Calculated properties

Al4 As1 In4 N7 in P3m1, trigonal | GGA-PBEsol | energy of mixing from InAlN2 and InAlAs2 in the P3m1 structure 112.3 meV/atom